rev-vdW-DF2 predicts that MoH2(EtCp)2 adsorbed on Mo(110) precovered with 9.1 H per nm² (1.75 nm² cell) (remark: an adsorbate's ring lies on the surface, and has nearly left its metal) has a shortest Mo_ads–Mo_surf distance of 2.71 angstrom, a d_min(C–Mo), adsorbate C to surface Mo of 2.16 angstrom, a d_min(H–Mo), adsorbate H to surface Mo of 1.91 angstrom, a longest C-C bond length in the adsorbate of 1.54 angstrom, a maximum Mo–C bond distance in the adsorbate of 2.39 angstrom and a maximum Mo–H bond distance in the adsorbate of 2.06 angstrom.